We ran r2SCAN+rVV10 on the reaction Cl(g) → Cl(surface) on initially clean diamond(100)-(2×1) with symmetric dimers after adsorption of 15.8 Cl atoms per nm² (1.01 nm² supercell) (remark: this method missed its lab check on metals; a rebuilt layer, which a real surface needn't reach; r2SCAN+rVV10's magnetism here may be an artefact) and found that its mean reaction energy (from zero up to this coverage) is -2.38 eV. We ran r2SCAN+rVV10 on the reaction HF(g) → HF(surface, split or whole) on α-quartz SiO2(10-10) with 7.6 vicinal silanols per nm², after adsorbing 4.6 HF per nm² (1.31 nm² cell) (remark: not checked against measurements) and found that its mean reaction energy (from zero up to this coverage) is -0.85 eV and its mean reaction energy (from 3.1 per nm² up to this coverage) is -0.84 eV. We ran rev-vdW-DF2//r2SCAN+rVV10 on the reaction H2S(g) → S(surface) + H2(g) on Si(100)-p(2×2) + 1.7 S/nm², adsorbed on the bare buckled-dimer surface (1.18 nm² supercell) (remark: r2SCAN+rVV10 missed its lab check on metals) and found that its mean reaction energy (from zero up to this coverage) is -1.57 eV. When the reaction O(surface) + 2 HF(g) → 2 F(surface) + H2O(g) on hexagonal La2O3(0001) surface, bare to begin with, after 7.5 O per nm² were each replaced by 2 F (1.20 nm² supercell) is calculated with rev-vdW-DF2//r2SCAN+rVV10 (remark: not checked against measurements; a rebuilt layer, which a real surface needn't reach), the mean reaction energy (from zero up to this coverage) is -3.15 eV and the mean reaction energy (from 5.8 per nm² up to this coverage) is -3.29 eV. When the reaction OH(surface) + 1/2 Br2(g) → Br(surface) + 1/2 O2(g) + 1/2 H2(g) on hydroxylated monoclinic ZrO2(001), with 7.5 bridging OH per nm², after replacing 0.9 OH per nm² by Br (1.07 nm² cell) is calculated with rev-vdW-DF2//r2SCAN+rVV10 (remark: not checked against measurements), the mean reaction energy (from zero up to this coverage) is 2.04 eV. We ran rev-vdW-DF2//r2SCAN+rVV10 on the reaction N(surface) + 1/2 O2(g) → O(surface) + 1/2 N2(g) on initially bare ZrN(100) after substitution of 4.8 N/nm² by O (0.84 nm² supercell) (remark: not checked against measurements) and found that its mean reaction energy (from zero up to this coverage) is -1.85 eV. When the reaction O(surface) + Br2(g) → 2 Br(surface) + 1/2 O2(g) on initially bare C-type (bixbyite) Y2O3(111) after 2-for-1 substitution of Br for O at 1.5 O sites per square nanometer (1.94 nm² supercell) is calculated with rev-vdW-DF2//r2SCAN+rVV10 (remark: not checked against measurements), the mean reaction energy (from zero up to this coverage) is -1.91 eV. We ran r2SCAN+rVV10 on the reaction F(g) → F(surface) on F-covered Rh(100) at a coverage of 13.9 F atoms/nm², starting from the clean surface (1.15 nm² supercell) (remark: this method missed its lab check; its electronic state is in doubt) and found that its mean reaction energy (from zero up to this coverage) is -3.65 eV.